[transition-state theory on HSE06-D3(BJ)//r²SCAN+rVV10] β-Si3N4(0001) with 6.0 OH and 6.0 NH per nm², carrying the product of O-H* + MoCl5 → O-MoCl4* + HCl, reaction MoCl4* + H2 → MoHCl3* + HCl, 10 Pa gas pressure, 1.50 nm² cell (remark: not checked against measurements; the precursor's own reaction is doubtful; the slab has a lower form): log10 of net reaction events per site per second at 150 °C, disregarding competing reactions = -9.1, log10 of net reaction events per site per second at 250 °C, disregarding competing reactions = -7.0, log10 of net reaction events per site per second at 350 °C, disregarding competing reactions = -5.6, log10 of net reaction events per site per second at 450 °C, disregarding competing reactions = -4.5
[transition-state theory on rev-vdW-DF2//r²SCAN+rVV10] bare W(110) slab, reaction HfCl4 → HfCl3* + Cl* at a full inhibitor layer of (dimethylamino)trimethylsilane (bound by SiMe3(NMe2) → SiC5H14N* + ½ H2; 2.0 per nm²), 10 Pa gas pressure, 1.48 nm² cell (remark: not checked against measurements; from a constrained structure, not a true saddle; the inhibitors move aside, over an unknown barrier; the product can fall back, so it assumes a further step that takes 1 s; the rate leaves out the wait in a deeper state, so may be far too fast; the top may be a constrained point on the way into the layer; with estimated vibrations): log10 of net reaction events per site per second at 150 °C, disregarding competing reactions = -3.5, log10 of net reaction events per site per second at 250 °C, disregarding competing reactions = -3.0, log10 of net reaction events per site per second at 350 °C, disregarding competing reactions = -4.0
[transition-state theory on optB88-vdW//r²SCAN+rVV10] bare Ru(0001) slab, reaction RuO4 → RuO3* + O* at a full inhibitor layer of iodoethane (bound by EtI → C2H4* + I* + ½ H2; 2.5 per nm²), 10 Pa gas pressure, 1.57 nm² cell (remark: not checked against measurements; from a constrained structure, not a true saddle; its electronic state is in doubt; the inhibitors move aside, over an unknown barrier; with estimated vibrations): log10 of net reaction events per site per second at 150 °C, disregarding competing reactions = 4.3, log10 of net reaction events per site per second at 250 °C, disregarding competing reactions = 4.3, log10 of net reaction events per site per second at 350 °C, disregarding competing reactions = 4.2
[transition-state theory on rev-vdW-DF2//r²SCAN+rVV10] clean TiN(100) surface, reaction [C2H6N]* + Ru(dmbd)(CO)3 → [C2H6N]Ru(dmbd)(CO)2* + CO (Ru(dmbd)(CO)3 = tricarbonyl(2,3-dimethylbutadiene)ruthenium) at a full inhibitor layer of bis(dimethylamino)dimethylsilane (bound by SiMe2(NMe2)2 → SiC4H12N* + C2H6N*; 1.1 per nm²), 10 Pa gas pressure, 1.78 nm² cell (remark: not checked against measurements; from a constrained structure, not a true saddle; its electronic state is in doubt; with estimated vibrations): log10 of net reaction events per site per second at 150 °C, disregarding competing reactions = -19.2, log10 of net reaction events per site per second at 250 °C, disregarding competing reactions = -16.2, log10 of net reaction events per site per second at 350 °C, disregarding competing reactions = -14.1
[transition-state theory on ωB97M-V//r²SCAN+rVV10] a-SiO2 (4.1 OH/nm²), reaction O-H* + Ru(EtCp)(NC4H4) → O-Ru(EtCp)* + pyrrole (Ru(EtCp)(NC4H4) = (ethylcyclopentadienyl)(pyrrolyl)ruthenium), 10 Pa gas pressure, 1.45 nm² cell (remark: r2SCAN+rVV10 missed its lab check on sticking probabilities; a lower path may exist; an upper limit; one patch of a glass that a learned potential made; the slab has a lower form): log10 of net reaction events per site per second at 150 °C, disregarding competing reactions = -4.9, log10 of net reaction events per site per second at 250 °C, disregarding competing reactions = -1.5, log10 of net reaction events per site per second at 350 °C, disregarding competing reactions = -0.8, log10 of net reaction events per site per second at 450 °C, disregarding competing reactions = -0.5
[transition-state theory on rev-vdW-DF2//r²SCAN+rVV10] a-Al2O3 (7.2 OH/nm²), reaction Hf(NEtMe)4 → HfC12H32N4(H)* (in which the surface's O-H bond parts, with what it took from the surface in brackets; Hf(NEtMe)4 = tetrakis(ethylmethylamido)hafnium), 10 Pa gas pressure, 2.22 nm² cell (remark: this method missed its lab check on sticking probabilities; includes a surface proton's move; no saddle was found; one patch of a glass that a learned potential made; the product can fall back, so it assumes a further step that takes 1 s; the slab has a lower form): log10 of net reaction events per site per second at 150 °C, disregarding competing reactions = 4.1, log10 of net reaction events per site per second at 250 °C, disregarding competing reactions = 1.6, log10 of net reaction events per site per second at 350 °C, disregarding competing reactions = -1.5, log10 of net reaction events per site per second at 450 °C, disregarding competing reactions = -3.8
[transition-state theory on optB88-vdW//r²SCAN+rVV10] bare Mo(110), reaction MoCl5 → MoCl4* + Cl* at a full inhibitor layer of trimethylamine (bound by NMe3 → C3H8N* + ½ H2; 3.3 per nm²), less one molecule per cell,, 1.54 nm² cell, gas at 10 Pa (remark: not checked against measurements; from a constrained structure, not a true saddle; other bonds change too; with estimated vibrations): log10 of net reaction events per site per second at 250 °C, disregarding competing reactions = 4.1, log10 of net reaction events per site per second at 400 °C, disregarding competing reactions = 4.1, log10 of net reaction events per site per second at 550 °C, disregarding competing reactions = 4.0
[transition-state theory on optB88-vdW//r²SCAN+rVV10] bare Cu(111) slab, reaction RuO4 → RuO4* (between the inhibitors) at a full inhibitor layer of butanoic acid (bound by nPrCOOH → C4H7O2* + ½ H2; 6.1 per nm²), less one molecule per cell,, 10 Pa gas pressure, 1.48 nm² cell (remark: not checked against measurements; from a constrained structure, not a true saddle; the adsorbed precursor is ionized, so this holds only at about one per cell; the inhibitors move aside, over an unknown barrier; the top may be a constrained point on the way into the layer; with estimated vibrations): log10 of net reaction events per site per second at 150 °C, disregarding competing reactions = 4.3, log10 of net reaction events per site per second at 250 °C, disregarding competing reactions = 4.2, log10 of net reaction events per site per second at 350 °C, disregarding competing reactions = 4.0
[transition-state theory on ωB97M-V//r²SCAN+rVV10] a-HfO2 (6.7 OH/nm²), reaction [C4H9O3P]H* + HfI4 → [C4H9O3P]HfI3* + HI at a full inhibitor layer of butylphosphonic acid (bound by BuPO3H2 + OH* → PC4H10O3* + H2O; 3.3 per nm²), less one molecule per cell,, 10 Pa gas pressure, 1.19 nm² cell (remark: not checked against measurements; one patch of a glass that a learned potential made; with estimated vibrations): log10 of net reaction events per site per second at 150 °C, disregarding competing reactions = 1.5, log10 of net reaction events per site per second at 250 °C, disregarding competing reactions = 3.5, log10 of net reaction events per site per second at 350 °C, disregarding competing reactions = 3.9
[transition-state theory on ωB97M-V//r²SCAN+rVV10] a-InGaZnO4 (6.9 OH/nm²), reaction HfCl4 → HfCl3* + Cl*, 10 Pa gas pressure, 1.16 nm² cell (remark: r2SCAN+rVV10 missed its lab check on sticking probabilities; a lower path may exist; an unconfirmed saddle; includes a rearrangement of the surface; one patch of a glass that a learned potential made; other bonds change too; the adsorbed molecule has a nearly broken bond; the product can fall back, so it assumes a further step that takes 1 s; the slab has a lower form; with estimated vibrations): log10 of net reaction events per site per second at 150 °C, disregarding competing reactions = -4.5, log10 of net reaction events per site per second at 250 °C, disregarding competing reactions = -1.2, log10 of net reaction events per site per second at 350 °C, disregarding competing reactions = 0.4, log10 of net reaction events per site per second at 450 °C, disregarding competing reactions = 0.5
[transition-state theory on ωB97M-V//r²SCAN+rVV10] amorphous WO3 surface bearing 4.1 OH groups per square nanometer, a model of the native oxide on W metal, reaction [C4H12NSi]H* + HfCl4 → [C4H12NSi]HfCl3* + HCl at a full inhibitor layer of bis(dimethylamino)dimethylsilane (bound by SiMe2(NMe2)2 + 2 H* → SiC4H13N* + C2H7N; 2.0 per nm²), 10 Pa gas pressure, 1.46 nm² cell (remark: not checked against measurements; a product has no bond to the surface, and might desorb; from a constrained structure, not a true saddle; one patch of a glass that a learned potential made; other bonds change too; the products lie above the transition state; the reference layer relaxed to a lower form; with estimated vibrations): log10 of net reaction events per site per second at 150 °C, disregarding competing reactions = -5.9, log10 of net reaction events per site per second at 250 °C, disregarding competing reactions = -1.9, log10 of net reaction events per site per second at 350 °C, disregarding competing reactions = -0.7
[transition-state theory on HSE06-D3(BJ)//r²SCAN+rVV10] Cu2O(100) with a bridging OH density of 5.6 nm⁻², as a model of the native oxide on Cu, reaction [C6H6N]* + Hf(NMe2)4 → NMe2* + [C6H6N]Hf(NMe2)3 (Hf(NMe2)4 = tetrakis(dimethylamido)hafnium) at a full inhibitor layer of aniline (bound by aniline + OH* → C6H6N* + H2O; 4.2 per nm²), less one molecule per cell,, 10 Pa gas pressure, 1.43 nm² cell (remark: not checked against measurements; a higher saddle may lie on the way; an unconfirmed saddle; in the adsorbed product the ligand only bridges to the surface; the separated products may be too high; with estimated vibrations): log10 of net reaction events per site per second at 150 °C, disregarding competing reactions = -30.2, log10 of net reaction events per site per second at 250 °C, disregarding competing reactions = -25.7, log10 of net reaction events per site per second at 350 °C, disregarding competing reactions = -22.6